Task: estimate the r2SCAN+rVV10 result for Cl incorporated on the O sublattice (site 2 of 2) in monoclinic F3 O2 Re1 (P2_1/c, monoclinic) (1 out of 16).
Answer: cell spin magnetic moment 1 μB

Q: What does r²SCAN give for Rh incorporated on the In sublattice in cubic In2Ge2O7 (1 out of 8)?
A: The cell spin magnetic moment is 2 μB and the max. atomic spin moment ms is 1.313 μB.

Task: estimate the PBEsol+U result for Cu incorporated on the Mo sublattice in scheelite-type SrMoO4 (I4_1/a, tetragonal) (1 out of 4).
Answer: cell spin magnetic moment 3 μB and max. atomic spin moment ms 0.576 μB

Task: estimate the rVV10 result for Tc substituting for Re in NiRe2O8 (P-3m1) (1 in 6).
Answer: cell spin magnetic moment 6 μB and max. atomic spin moment ms 1.613 μB

Q: What does PBEsol+SOC give for Ru incorporated on the Ti sublattice in tetragonal SrTiO3 (I4/mcm, tetragonal) (1 out of 8)?
A: The cell spin magnetic moment is 1.984 μB, the max. atomic spin moment ms is 1.309 μB and the maximum on-site orbital magnetic moment (absolute value) is 0.167 μB.

Task: estimate the r²SCAN result for P incorporated on the O sublattice in hexagonal ordered Ba0.5Sr0.5O (P-6m2, hexagonal) (1 out of 18).
Answer: cell spin magnetic moment 0.999 μB and max. atomic spin moment ms 0.304 μB

Q: What does LDA give for a neutral vacancy on the Cd sublattice (site 3 of 3) in monoclinic Cd3 Ga2 Ge1 O8 (Cm, monoclinic) (calculated in a cell of 28 atoms)?
A: The cell spin magnetic moment is 2 μB and the max. atomic spin moment ms is 0.537 μB.

Task: estimate the r²SCAN result for the neutral H interstitial in monoclinic Ca1 Co1 O8 S2 (C2/m, monoclinic) (calculated in a cell of 36 atoms).
Answer: cell spin magnetic moment 8 μB and max. atomic spin moment ms 2.453 μB

Q: What does r²SCAN give for a neutral vacancy on the In sublattice (site 6 of 6) in trigonal As2 In3 P1 (P3m1, trigonal) (calculated in a cell of 48 atoms) (remark: doubtful: the moment doesn't fit the electron count, so bands are partly filled on this k-mesh)?
A: The cell spin magnetic moment is 0.556 μB and the max. atomic spin moment ms is 0.126 μB.

Task: estimate the GGA-PBEsol result for Pb incorporated on the Ga sublattice (site 1 of 2) in orthorhombic ordered Ga0.6Al0.4N (Imm2, orthorhombic) (1 out of 15).
Answer: cell spin magnetic moment 0.926 μB and max. atomic spin moment ms 0.155 μB

Task: estimate the r²SCAN result for a neutral Pd vacancy (next to 12 Pd) in Pd7Ni (Fm-3m) (32-atom cell) (remark: doubtful).
Answer: cell spin magnetic moment 13.65 μB

Task: estimate the r²SCAN result for a substitutional Li impurity in hexagonal diamond Si (1 out of 48) (remark: doubtful: the moment doesn't fit the electron count, so bands are partly filled on this k-mesh).
Answer: cell spin magnetic moment 1.5 μB and max. atomic spin moment ms 0.147 μB

Task: estimate the GGA-PBEsol result for the neutral N interstitial in monoclinic Ca6 Ge2 O1 (P2_1/c, monoclinic) (calculated in a cell of 36 atoms) (remark: doubtful).
Answer: cell spin magnetic moment 0.153 μB and max. atomic spin moment ms 0.012 μB

Q: What does r²SCAN give for Au substituting for Pt in Cs3PtH5 (P4/mbm) (1 in 4)?
A: The cell spin magnetic moment is 0.999 μB and the max. atomic spin moment ms is 0.061 μB.

Q: What does r²SCAN give for the neutral Li interstitial in double perovskite NaLa2IrO6 (calculated in a cell of 40 atoms)?
A: The cell spin magnetic moment is 7 μB and the max. atomic spin moment ms is 0.928 μB.

Task: estimate the r²SCAN result for a neutral vacancy on the Cu sublattice (site 1 of 2) in tetragonal Cu3 O4 Sr1 (P4/mmm, tetragonal) (calculated in a cell of 32 atoms) (remark: doubtful).
Answer: cell spin magnetic moment 2.776 μB